Simulation summary

crystal  symmetry  system  theory  result
Ag2MnGeS4  I-4, tetragonal  magnetic configuration: parallel  DFT-HSE06  theoretical band gap 1.9 eV
ReCo3  P63/mmc, hexagonal  -  DFT (LDA)  magnetic moment 0.0 μB/atom